Computed values

Formula & Symmetry & Theory & Result \\
\hline
C1 N1 Ta4 & C2/m & PET-OMat-S (machine-learned potential) & shear modulus (Hill average) 110.9 GPa; Young's modulus (Hill average) 289.8 GPa; Poisson's ratio (Hill average) 0.306; longitudinal speed of sound in a polycrystal 5.127 km/s; transverse speed of sound in a polycrystal 2.708 km/s; elastic Debye temperature 376.5 K \\
Ti2 W5 & R-3m & PET-OMAD-S (machine-learned potential) & shear modulus (Hill average) 69.04 GPa; Young's modulus (Hill average) 188.0 GPa; elastic constant C11 319.0 GPa; elastic constant C12 184.4 GPa; elastic constant C13 173.7 GPa; elastic constant C33 336.8 GPa \\
Ba1 Pt1 Se1 & P6_3/mmc & PET-OMAD-S (machine-learned potential) & shear modulus (Hill average) 29.78 GPa; Young's modulus (Hill average) 78.14 GPa; elastic constant C11 131.9 GPa; elastic constant C12 73.77 GPa; elastic constant C13 40.39 GPa; elastic constant C33 82.78 GPa \\
Cs4SiGeS6 & Cm & PET-MAD-S 1.6 (machine-learned potential) & shear modulus (Hill average) 7.98 GPa; Young's modulus (Hill average) 20.56 GPa; highest zone-centre vibration of the computed cell 569.4 cm⁻¹; energy of mixing from Cs2SiS3 and Cs2GeS3 in the C2/m structure 0.611 meV/atom; Poisson's ratio (Hill average) 0.289; longitudinal speed of sound in a polycrystal 2.835 km/s \\
As4 Cd1 Si2 Zn1 & I-4 & PET-MAD-S 1.6+D3(BJ) (machine-learned potential) & shear modulus (Hill average) 39.35 GPa; Young's modulus (Hill average) 99.35 GPa; elastic constant C11 107.1 GPa; elastic constant C12 51.79 GPa; elastic constant C13 52.85 GPa; elastic constant C33 98.33 GPa \\
CdHgTe2 & I-42d & PBEsol & shear modulus (Hill average) 13.92 GPa; Young's modulus (Hill average) 37.57 GPa; elastic constant C11 52.53 GPa; elastic constant C12 36.11 GPa; elastic constant C13 36.22 GPa; elastic constant C33 52.41 GPa \\
Li4CaAs2 & R-3m & PET-OMat-S+D3(BJ) (machine-learned potential) & shear modulus (Hill average) 42.02 GPa; Young's modulus (Hill average) 96.05 GPa; elastic constant C11 112.3 GPa; elastic constant C12 14.67 GPa; elastic constant C13 14.16 GPa; elastic constant C33 94.25 GPa \\
Ge1 Hf2 N1 & P6_3/mmc & PET-OMat-S (machine-learned potential) & shear modulus (Hill average) 81.31 GPa; Young's modulus (Hill average) 209.3 GPa; elastic constant C11 246.0 GPa; elastic constant C12 120.0 GPa; elastic constant C13 120.0 GPa; elastic constant C33 263.0 GPa \\
MgZr3N & Pmmm & MACE-MPA-0 (machine-learned potential) & shear modulus (Hill average) 28.28 GPa; Young's modulus (Hill average) 77.05 GPa; Poisson's ratio (Hill average) 0.362; longitudinal speed of sound in a polycrystal 4.917 km/s; transverse speed of sound in a polycrystal 2.283 km/s; elastic Debye temperature 286.4 K \\
Hg7 S2 Se2 Te3 & R3m & Stillinger-Weber (force field) & shear modulus (Hill average) 16.35 GPa; Young's modulus (Hill average) 44.16 GPa; elastic constant C11 70.85 GPa; elastic constant C12 38.18 GPa; elastic constant C13 36.80 GPa; elastic constant C33 79.42 GPa \\
Ni1 Pt1 Si4 & R-3m & PET-OMAD-S (machine-learned potential) & shear modulus (Hill average) 25.60 GPa; Young's modulus (Hill average) 72.61 GPa; elastic constant C11 180.3 GPa; elastic constant C12 126.4 GPa; elastic constant C13 133.8 GPa; elastic constant C33 181.2 GPa \\
Al1 Cu2 Ti1 & P2/m & EAM (force field) & shear modulus (Hill average) 29.51 GPa; Young's modulus (Hill average) 78.94 GPa; Poisson's ratio (Hill average) 0.337; longitudinal speed of sound in a polycrystal 4.610 km/s; transverse speed of sound in a polycrystal 2.284 km/s; elastic Debye temperature 310.7 K \\
Au1 Mo1 Ta1 & Cmmm & PET-OMat-S (machine-learned potential) & shear modulus (Hill average) 58.88 GPa; Young's modulus (Hill average) 161.0 GPa; highest zone-centre vibration of the computed cell 214.8 cm⁻¹; Poisson's ratio (Hill average) 0.367; longitudinal speed of sound in a polycrystal 4.262 km/s; transverse speed of sound in a polycrystal 1.953 km/s \\
Al2 Ba1 Cu1 & R-3m & PET-OMat-S (machine-learned potential) & shear modulus (Hill average) 28.13 GPa; Young's modulus (Hill average) 69.65 GPa; elastic constant C11 115.5 GPa; elastic constant C12 30.91 GPa; elastic constant C13 14.22 GPa; elastic constant C33 67.81 GPa \\
Ge2 S2 Se1 Sn1 & P3m1 & PBEsol & shear modulus (Hill average) 31.06 GPa; Young's modulus (Hill average) 76.97 GPa; elastic constant C11 109.2 GPa; elastic constant C12 25.09 GPa; elastic constant C13 33.43 GPa; elastic constant C33 57.02 GPa \\
Ba2Cd2In & Immm & PET-MAD-S 1.6 (machine-learned potential) & shear modulus (Hill average) 13.41 GPa; Young's modulus (Hill average) 34.45 GPa; Poisson's ratio (Hill average) 0.285; longitudinal speed of sound in a polycrystal 2.760 km/s; transverse speed of sound in a polycrystal 1.514 km/s; elastic Debye temperature 153.8 K \\